compound	symmetry	method	elastic shear modulus [GPa]	Young's modulus of elasticity [GPa]	experiment
Y4As3	I-43d	r2SCAN+D4	38	97	-
wurtzite indium monoantimonide	-	r2SCAN+rVV10	22	57	InSb (zincblende, F-43m): shear modulus 24.2 GPa (isotropic polycrystal average), Young's modulus 61.9 GPa (isotropic polycrystal average)